Calculated properties

F at the Σ3(112)[11̄0] symmetric tilt GB in fcc Al, substitutional at Al site, 1.28 solute atoms/nm² | DFT-r2SCAN | shortest F–Al interatomic distance 1.85 Å | solute-induced expansion normal to the boundary (relative to the clean boundary) -0.03 Å
Sb segregated at the Σ5 (210)[001] symmetric tilt grain boundary in bcc Mo, areal solute density 1/0.89 nm⁻² | DFT-r2SCAN (remark: not checked against measurements) | FS segregation energy with the solute in its most stable site on either fracture surface, substitutional site in bulk Mo as zero (negative = bound) -3.64 eV
Rh in place of one Al atom 5.3 Å below the Al-terminated Al3Ta(110) surface | rev-vdW-DF2 (remark: this method missed its lab check on pure metals) | energy to replace one aluminum atom with rhodium using the elemental solids as reservoirs -0.19 eV
Si dangling bond backed by Si_2O, with added SH, in the interface region of Al₂O₃ on a Si(001) substrate, at a depth of 0.6 Å in Si, measured from interface 2 between its lower (001) face and Al₂O₃ | DFT-r2SCAN (remark: one site in one model; the site was built around H, so may be tight; a lower structure may be missing; the passivant also bonds to other atoms; not checked against measurements) | passivation reaction energy (negative if exothermic) exchanging atoms with orthorhombic S8 and H2 molecules (Fermi level at mid-gap of Si) -2.00 eV | E(products) − E(reactants) for passivation by H₂S yielding 1/2 H₂, with ε_F at silicon midgap -1.72 eV
TiSi₂O₆ in the amorphous state, one NH3 molecule, at one cell's bottleneck, in a ring of 1 Ti, 5 Si and 6 O atoms, centred 1.66 Å from the nearest atom of the undisturbed glass, closest contact H to O 1.76 Å | transition-state theory on r2SCAN+rVV10 (remark: not checked against measurements; a learned potential made the glass; one of the path's saddles is unconfirmed, so the barrier may be too low; a lower path may be missing; uncertain by an order of magnitude or more; a real film may be far more permeable) | log10 permeability coefficient (mol m⁻¹ s⁻¹ Pa⁻¹) for that cell at 200 °C, dilute gas -20.4 | log10 permeability coefficient (mol m⁻¹ s⁻¹ Pa⁻¹) for that cell at 400 °C, dilute gas -19.1 | log10 permeability coefficient (mol m⁻¹ s⁻¹ Pa⁻¹) for that cell at 900 °C, dilute gas -17.6
the reaction ZrCpCl3* + Al(CH3)2* → ZrCpCl2* + Al(CH3)2Cl* on Al-terminated D023-ZrAl3(110) | r2SCAN+rVV10//rev-vdW-DF2 (remark: the same calculation in rev-vdW-DF2 missed its lab check; the barrier may be too low, as DFT didn't follow the whole path) | barrier height from the separately adsorbed reactants 0.19 eV
interstitial O near the a-Al₂O₃/a-In₃GaZn₂O₈ interface, d = 0.3 Å into a-Al₂O₃ (interface 1), coordination 3 Al for charge 0 and 3 Al + 1 In for charge -2 | DFT-HSE06 (remark: one site in one model; one charge is only metastable; the defect moves or rebonds away from this site; its depth differs with its charge; this method missed its lab check) | thermodynamic charge-state transition energy (0/-1) measured from the valence band top of amorphous In₃GaZn₂O₈ 2.36 eV | CTL (0/-1) depth below the a-In₃GaZn₂O₈ CBM -0.09 eV | thermodynamic charge-state transition energy (0/-1) measured from the valence band top of amorphous Al₂O₃ 2.20 eV | CTL (0/-1) depth below the a-Al₂O₃ CBM 3.24 eV
OSG network (SiCOH) of composition Si₃₀C₁₀O₅₅H₃₀ with a third as many CH3 groups as silicon atoms, reaction Si-CH3 + CH3OH → Si-OCH3 + CH4 of one molecule with one Si-CH3 bond, at one 1.83 Å bond picked for a low product, with the attacked Si bonded to 3 O and 1 C, and the leaving C to 3 H and 1 Si at angles of 110°, 111° and 112° to the bond, in the product | r2SCAN+rVV10 (remark: the glass is a bond-switching model) | Bader charge on the attacked Si atom 3.26 e | Bader charge on the O atom of the molecule -1.39 e
(011̄2) face of α-AlF₃ after addition of one AlF₃ formula unit, ligand transfer F* + BBr3 → Br* + BFBr2, which hands Br to the added Al atom (originally bonded to 5 F), A = 1.92 nm² per surface cell | RPBE//r2SCAN+rVV10 (remark: not checked against measurements) | E(most strongly bound state found) − E(separated reactants) -0.15 eV | energy of the separated products relative to the most strongly bound state found -0.13 eV
initially bare α-Al2O3(1-102), after replacing 8.2 O per nm² by S, A = 1.22 nm² per surface cell | r2SCAN+rVV10 (remark: a rebuilt layer, which a real surface needn't reach; from a provisional projection) | mean pre-modification ICOHP of the unbroken back bonds to O for a lifted surface Al atom that binds 3 added S -6.43 eV | ICOHP on the modified surface averaged over the intact backbonds to O neighbors of a raised surface Al bearing 3 added S -4.41 eV
zircon-type HfSiO₄, (Al_{Si}–Al_{Si}) defect complex, charge -1, spin 1/2, about Cs symmetry, nucleus: Al with 4 O at 1.70 to 1.81 Å, part of the defect, 1.81 Å from the atom with the most spin | DFT-HSE06 (remark: this charge is never the stable one; the isotropic part lacks core polarization) | isotropic component of the aluminum-27 hyperfine interaction -21.3 MHz | ²⁷Al anisotropic hyperfine constant b (A∥ = a + 2b) 1.40 MHz
V_N near the Si₃N₄/Al₀.₂₅Ga₀.₇₅N interface on the polar faces of Al₀.₂₅Ga₀.₇₅N, 1.5 Å into the amorphous Si3N4 from interface 1, the metal face, (0001), of Al0.25Ga0.75N against Si3N4, total charge +1, reaction: the N vacancy + H2 → 2 H on its cations | DFT-r2SCAN (remark: one path at one site in one model; the bonds that change differ from those named; not checked against measurements) | forward energy barrier 0.54 eV | back-reaction barrier, E_b,rev 1.00 eV | reaction energy (negative = exothermic) -0.46 eV
adsorbate-free GaN(101̄0), ordered monolayer of the sulfonic acid C18H38O3S (R-SO3H → RSO3* + H*, R = octadecyl, H* on a surface anion) | rev-vdW-DF2 (remark: not checked against measurements; a small difference, which magnifies errors) | differential reaction energy per molecule from 2.43 to 3.04 molecules/nm² (negative = favorable) -5.4 eV | differential reaction energy per molecule from 3.04 to 4.06 molecules/nm² (negative = favorable) -4.1 eV
Si, Caᵢ defect, charge 0, spin 1, about C3v symmetry, nucleus: Si with 4 Si at 2.34 to 2.49 Å and 1 Ca at 2.82 Å, 2.82 Å from the atom with the most spin, mean of 3 alike | DD-PBE0 on HSE06 geometries (remark: probably depends on the cell's size) | Voronoi spin population of the atom 0.049 electrons
reactant-side complex (gas-phase ligand exchange, CuI + SiH(CH₃)₃ → CuH + SiI(CH₃)₃), singlet state | PW6B95-D3(BJ)//ωB97X-D3(BJ) (remark: not checked against measurements) | enthalpy at 298 K with respect to the infinitely separated reactants -99.7 kJ/mol
Rh in Fm3̄m, cubic, random substitution of rhodium by silver, 12.0 for every 100 atomic sites of the perfect crystal | r2SCAN on PBEsol geometries | N(E_F) 1.3 states/(eV atom)
t-KNbO₃(001) (space group P4mm) between Rh-terminated RhAl(001) electrodes in short circuit, 16 cation planes thick, ending in NbO2 below and KO above, CsCl-type RhAl strained to fit the film, abrupt single-domain model, polarized toward the top interface, reached by spontaneous reversal from the opposite polarity | r2SCAN+rVV10 (remark: not checked against measurements; the electrode is strained by up to 5.6%) | relative change in out-of-plane lattice spacing from bulk to film center at the same in-plane lattice -0.2 %
bare tetragonal SrTiO3(001), SrO-ended, ordered monolayer of the thiol C12H26S (R-SH → RS* + H*, R = dodecyl, H* on a surface anion), 4.95 molecules per nm², 3 per cell | rev-vdW-DF2 (remark: this kind of calculation missed its lab check; such tilts were far too large; protons moved, so the layer isn't quite the equation's product) | avg. tail tilt vs. surface normal 31 °
a-In–Ga–Zn–O with cation ratio In:Ga:Zn = 1:3:2, O atom (bonded to 2 Ga and 2 Zn; 2.63 Å from the defect) at interstitial H (charge -1; as H on metal; nearest metals Ga at 1.6 Å, Zn at 2.3 Å, Zn at 2.4 Å, Ga at 2.7 Å and Zn at 3.1 Å) | HSE06 on r2SCAN geometries (remark: such values missed their lab check; a learned potential made the glass; usually not the lowest form at this charge) | ¹⁷O NMR quadrupolar coupling parameter C_Q 3.37 MHz
SiH₂Cl₂* → SiHCl₂* + H* step on CsCl-type RuSi(110) with Ru/Si termination and a tmm precoverage of 2.1 nm⁻², 0.97 nm² cell, tmm: trimethylenemethane | optB88-vdW//rev-vdW-DF2 (remark: the same calculation in rev-vdW-DF2 missed its lab check on clean surfaces' barriers; the surface itself rearranges; the layer rearranges into a higher form than its reference, and a lower one may exist; an adsorbed state may be short-lived; it may split as it lands) | activation energy (E_a) relative to the adsorbed reactant state 0.24 eV
elemental ruthenium (Ru) in P6_3/mmc, Al-F pair (Al on Ru's site and F off-centre on a vacant Ru site), 96-site supercell, pair separation 1.83 Å, lattice-site separation 2.71 Å, 3 common host neighbors, F coordinated by 4 Ru | DFT-r2SCAN (remark: this method missed its lab check on indium's pairs in Cu and Ag; may include binding to the vacancy beside F; the interaction reaches far, so further shells and periodic images may matter) | pair binding energy (positive when binding is favorable) 0.706 eV
Si vacancy with added H near the interface of nitrided SiO2 on 4H-SiC(11-20), Δz = 2.2 Å into 4H-SiC from interface 1 | HISS (remark: one site in one model; the passivant doesn't stay bonded at the defect; the defect moves or rebonds away from this site; includes a wider rearrangement of the stack; its depth differs with its charge; a broken-symmetry spin state; the same calculation in HSE06 missed its lab check) | (+2/0) charge transition level above the VBM of 4H-SiC 0.98 eV
bond-switch-generated a-SiO₂ of normal density, reaction Si-O + H2 → Si-H + H-O of one molecule with one Si-O bond, attack at the Si of one SiO4 unit, 1.61 Å bond taken as typical, leaving O shared by 2 Si with a bridging angle of 146° | r2SCAN+rVV10 (remark: this method missed its lab check on reaction energies; the glass is a bond-switching model) | product-state energy with the free molecule plus empty glass as the zero of energy (negative = more stable) 1.57 eV
Cl on O's site in amorphous InGaZnO4 of low density (4.75 g/cm³) | DFT-HSE06 (remark: a learned potential made the glass; not checked against measurements; the sites that gave a value needn't be typical) | standard deviation over sites of the Fermi level, counted upwards from the conduction band minimum, at which the ion takes two electrons and parts into a neutral O vacancy and a distant ion (charge +1) 0.22 eV
I elimination from adsorbed SiBrI₂ to adsorbed SiBrI on Si-terminated ZrSi₂(021) (lattice axes c < a < b) | harmonic transition-state theory on rev-vdW-DF2 (remark: this method missed its lab check on barriers; no saddle, as the path falls straight to the products) | log10 of the forward rate constant in s⁻¹ at 200 °C 12.8 | log10 of the forward rate constant in s⁻¹ at 300 °C 12.7 | log10 of the forward rate constant in s⁻¹ at 400 °C 12.6 | log10 of the site-normalized backward rate constant in s⁻¹ at unit coverages, 300 °C 4.5
gas-phase dissociative electron attachment e⁻ + ZrH(vinyl)3 → ZrH(vinyl)2⁻ (rearranged) + C2H3 | r2SCAN-D4//ωB97X-D3(BJ) (remark: not checked against measurements; a ground state's spin is unsure) | thermodynamic energy threshold E_thr at 0 K 2.65 eV
non-crystalline In-Ga oxide of metal composition In:Ga = 1:5, Ga atom (bonded to 4 O at 1.83 to 1.86 Å), defect-free, melt-quenched sample 4 | r2SCAN with semicore states (remark: such values missed their lab check; a learned potential made the glass; the sign means little, as η is near 1) | ⁷¹Ga quadrupolar coupling constant C_Q 15.8 MHz
adsorbed Sb5 cluster on the basal plane of monolayer 1T-PtSe₂, lowest-energy structure lying parallel to the surface | r2SCAN+rVV10 (remark: the flat form isn't level) | minimum Sb-Sb interatomic distance in the cluster 2.72 Å | shortest distance to a surface Se atom 2.99 Å | cluster charge by Bader (QTAIM) partitioning 0.25 e | m_s of the cluster (Hirshfeld, net) 0.5 Bohr magnetons | binding energy of the cluster to the surface, relative to the free cluster in the same frozen geometry (positive if bound) 1.18 eV
As replacing Ga near the interface between an Al₂O₃ overlayer and cation-terminated In₀.₅Ga₀.₅As(001), In₀.₅Ga₀.₅As side of interface 1 (upper cation-terminated (001) face, against Al₂O₃), 0.6 Å deep, coordinated by 2 As + 2 O | TASK (remark: one site in one model; a metastable level in HSE06; not converged with the cell's size; the same calculation in HSE06 missed its lab check) | ε(+2/+1) − E_VBM, In₀.₅Ga₀.₅As 0.34 eV
hydroxylated monoclinic HfO₂(1̄11) surface (2.3 terminal OH/nm², 2.3 bridging OH/nm²), C atom (in C3H8AlO2; bonded to H, O and 2 C) of the adsorbed product of the step O-AlMe(OiPr)* + H2O → O-Al(OH)(OiPr)* + CH4 (earlier: AlMe2(OiPr) monomer binds at O-H and loses Me as CH4), surface coverage 0.76 nm⁻² | r2SCAN+rVV10 (remark: the product may have lower forms) | carbon–hydrogen bond length 1.10 Å | carbon–oxygen bond length 1.44 Å | shortest C-C bond distance 1.51 Å | longest C-C bond distance 1.52 Å | vertical position with respect to the top non-H surface atom prior to adsorption 1.7 Å
4H-SiC in P63mc, Ge on Si's site next to S on C's site, on the hexagonal site of C and the hexagonal site of Si, net spin 0 μB at charge +2 and 1 μB at charge +1 | DFT-r2SCAN (remark: the pair isn't bound at some charges; from an extrapolated curve; such barriers missed their lab check, and real ones can be far lower) | classical electron capture barrier at charge +2 from the configuration coordinate diagram 0.06 eV
gaseous CF3CH=CHF, name: (E)-1,3,3,3-tetrafluoropropene | binary-encounter-Bethe (BEB) theory on G0W0 levels//ωB97X-D3(BJ) (remark: not checked against measurements) | electron-impact total ionization cross section (TICS) at 12 eV 0.0517 Å² | electron-impact total ionization cross section (TICS) at 15 eV 0.313 Å² | electron-impact total ionization cross section (TICS) at 20 eV 1.55 Å² | electron-impact total ionization cross section (TICS) at 30 eV 4.64 Å² | electron-impact total ionization cross section (TICS) at 50 eV 8.08 Å² | electron-impact total ionization cross section (TICS) at 70 eV 9.49 Å²